Computed values

a mean-field microkinetic model on r2SCAN+rVV10//rev-vdW-DF2 (worse than guessing on published processes) gives thermal ALD of molybdenum on Mo(321) with Mo(C6H6)2 as the precursor, followed by O2 and then H2 (doses: 10 Pa for 2 s then 100 Pa for 10 s then 100 Pa for 10 s, with 5 s purges) (remark: this model missed its lab check; every site acts as a step edge in the model; the precursor already loosens a ligand as it lands; the model has no sink for the precursor's carbon, so any that stays limits growth; no sign that the precursor is stable; saturation is unsure, as dense layers rebuild the surface) an upper temperature limit of the ALD window (scanned from 50 to 400 °C) of 400 °C.
a mean-field microkinetic model on optB88-vdW//rev-vdW-DF2 (worse than guessing on published processes) predicts that thermal ALD of Rh on Rh(111) from Rh(CH2CHCHCH2)Cp, then NH3, then H2 (doses: 10 Pa for 2 s then 100 Pa for 10 s then 100 Pa for 10 s, with 5 s purges) (remark: this model missed its lab check; the precursor already loosens a ligand as it lands; the model has no sink for the precursor's carbon, so any that stays limits growth; no sign that the precursor is stable) has an upper temperature limit of the ALD window (scanned from 50 to 400 °C) of 400 °C.
a mean-field microkinetic model on r2SCAN+rVV10//rev-vdW-DF2 (worse than guessing on published processes) gives thermal ALD of RhSi on Si-terminated MnP-type RhSi(011) (axes b < a < c) from Rh(C2H4)2Cp, then SiH4, then H2 (doses: 10 Pa for 2 s then 100 Pa for 10 s then 100 Pa for 10 s, with 5 s purges) (remark: this model missed its lab check; the model has no sink for the precursor's carbon, so any that stays limits growth; no sign that the precursor is stable) an upper temperature limit of the ALD window (scanned from 50 to 400 °C) of 400 °C.
a mean-field microkinetic model on optB88-vdW//rev-vdW-DF2 (worse than guessing on published processes) gives thermal ALD of IrAl on Al/Ir-terminated IrAl(110) from Ir(CH2CHCH2)3, then AlCl3, then H2 (doses: 10 Pa for 2 s then 100 Pa for 10 s then 100 Pa for 10 s, with 5 s purges) (remark: this model missed its lab check; the model has no sink for the precursor's carbon, so any that stays limits growth; no sign that the precursor is stable) an upper temperature limit of the ALD window (scanned from 50 to 400 °C) of 375 °C.
a mean-field microkinetic model on RPBE//rev-vdW-DF2 (worse than guessing on published processes) gives thermal ALD of iridium on Ir(111) with IrH(CO)4 as the precursor, followed by HI and then H2 (doses: 10 Pa for 2 s then 100 Pa for 10 s then 100 Pa for 10 s, with 5 s purges) (remark: this model missed its lab check; the model has no sink for the precursor's carbon, so any that stays limits growth; no sign that the precursor is stable) an upper temperature limit of the ALD window (scanned from 50 to 400 °C) of 50 °C.
a mean-field microkinetic model on r2SCAN+rVV10//rev-vdW-DF2 (worse than guessing on published processes) predicts that Ru(0001) surface under thermal ALD of Ru with [RuCl2(CO)3]2 and HCHO supplied in turn (doses: 10 Pa for 2 s then 100 Pa for 10 s, with 5 s purges) (remark: this model missed its lab check; the model has no sink for the precursor's carbon, so any that stays limits growth; no sign that the precursor is stable; near this end, the outcome rests on a by-product's vapour pressure, which is very unsure) has an upper temperature limit of the ALD window (scanned from 50 to 400 °C) of 400 °C.
a mean-field microkinetic model on rev-vdW-DF2 (worse than guessing on published processes) predicts that the NiCp2/Si3H8 thermal ALD process for NiSi2 on Si-terminated NiSi2(111) (doses: 10 Pa for 2 s then 100 Pa for 10 s, with 5 s purges) (remark: this model missed its lab check; growth from the precursor alone may be false; the model has no sink for the precursor's carbon, so any that stays limits growth; no sign that the precursor is stable; rests on which adsorbates are assumed to crowd each other; the precursor may go on decomposing, so the real window may end far lower; the film may be impure; the window has gaps; a dose's limit may be the assumed depth at some temperatures) has an upper temperature limit of the ALD window (scanned from 50 to 400 °C) of 400 °C.
a mean-field microkinetic model on r2SCAN+rVV10//rev-vdW-DF2 (worse than guessing on published processes) gives thermal ALD of CoSi on Co/Si-terminated CoSi(100) from Co(acac)3, then Si2Cl6, then H2 (doses: 10 Pa for 2 s then 100 Pa for 10 s then 100 Pa for 10 s, with 5 s purges, acac: acetylacetonate) (remark: this model missed its lab check; the model has no sink for the precursor's carbon, so any that stays limits growth; no sign that the precursor is stable; some by-products' volatility is assumed; the slab's lower magnetic state isn't used) an upper temperature limit of the ALD window (scanned from 50 to 400 °C) of 400 °C.
a mean-field microkinetic model on rev-vdW-DF2 (worse than guessing on published processes) predicts that the thermal ALD cycle RhF6 → purge → Al(CH3)3 → purge → H2 → purge for RhAl on the Al/Rh-terminated (110) surface of RhAl (doses: 10 Pa for 2 s then 100 Pa for 10 s then 100 Pa for 10 s, with 5 s purges) (remark: this model missed its lab check; saturation is unsure, as dense layers rebuild the surface; rests on which adsorbates are assumed to crowd each other; the precursor may go on decomposing, so the real window may end far lower; the film may be impure; by-products leave only because the model's crowding weakens their binding; a dose's limit may be the assumed depth at some temperatures; near this end, the outcome rests on a by-product's vapour pressure, which is very unsure) has an upper temperature limit of the ALD window (scanned from 50 to 400 °C) of 400 °C.
a mean-field microkinetic model on rev-vdW-DF2 (worse than guessing on published processes) gives thermal atomic layer deposition of MoSi2 from MoF6 followed by SiH3N(CH3)2 on the Si-terminated (112) surface of tetragonal MoSi2 (doses: 10 Pa for 2 s then 100 Pa for 10 s, with 5 s purges) (remark: this model missed its lab check; some by-products' volatility is assumed; saturation is unsure, as dense layers rebuild the surface; rests on which adsorbates are assumed to crowd each other; the precursor may go on decomposing, so the real window may end far lower; a dose's limit may be the assumed depth at some temperatures) an upper temperature limit of the ALD window (scanned from 50 to 400 °C) of 325 °C.
a mean-field microkinetic model on r2SCAN+rVV10//rev-vdW-DF2 (worse than guessing on published processes) gives thermal ALD of NbSi2 on Si-terminated NbSi2(10-12) from Nb(N(CH3)2)5, then SiH2I2 (doses: 10 Pa for 2 s then 100 Pa for 10 s, with 5 s purges) (remark: this model missed its lab check; growth from the precursor alone may be false; the model has no sink for the precursor's carbon, so any that stays limits growth; no sign that the precursor is stable; some by-products' volatility is assumed; saturation is unsure, as dense layers rebuild the surface) an upper temperature limit of the ALD window (scanned from 50 to 400 °C) of 400 °C.
a mean-field microkinetic model on RPBE//rev-vdW-DF2 (worse than guessing on published processes) gives CoSi2 growth by thermal ALD on silicon-terminated CoSi2(111) from cobalt N,N'-dimethylacetamidinate, Co(Me-amd)2, then SiH4 and finally H2 (doses: 10 Pa for 2 s then 100 Pa for 10 s then 100 Pa for 10 s, with 5 s purges, Me-amd: N,N'-dimethylacetamidinate) (remark: this model missed its lab check; growth from the precursor alone may be false; the precursor already loosens a ligand as it lands; the model has no sink for the precursor's carbon, so any that stays limits growth; no sign that the precursor is stable; a dose's limit may be the assumed depth at some temperatures) an upper temperature limit of the ALD window (scanned from 50 to 400 °C) of 400 °C.